At the optB88-vdW//rev-vdW-DF2 level, SiH2Br2 adsorbate on TaSi2(10-12), Si-terminated (remark: the same calculation in rev-vdW-DF2 missed its lab check on binding energies; some starts fell apart, so it may be short-lived) shows a harmonic free energy of adsorption at 10 Pa (200 °C) of 0.43 eV, a harmonic free energy of adsorption at 10 Pa (300 °C) of 0.69 eV and a harmonic free energy of adsorption at 10 Pa (400 °C) of 0.95 eV.
According to ωB97M-V/SMD//B3LYP-D4 with no outer waters, the reaction between neutral C3H4N2 and the [Cu(H2O)4]⁺ cation in water that yields [Cu(C3H4N2)(H2O)2]⁺ and releases 2 H2O (ligand, in any protonation state: imidazole) (remark: this method missed its lab check; the method's mean absolute error on like measurements is 8.1 log units) has a log10 of the binding constant at 25 °C of 7.1 and a standard Gibbs energy of reaction at 25 °C of -40.8 kJ/mol.